Simulation summary

[r2SCAN+rVV10] near-interfacial H_i defect in the a-SiO2/single-layer MoS2 heterostructure, interface 1, 0.4 Å deep in monolayer MoS2, binds 1 O when in charge state +1 and 1 H when in charge state -1 (remark: one site in one model; shallow levels aren't counted; includes a wider rearrangement of the stack; the defect moves or rebonds away from this site; its depth differs with its charge): stable charge state with the Fermi level at the VBM of monolayer MoS2 = 1 e, most stable charge state for E_F at the CBM of single-layer MoS2 = -1 e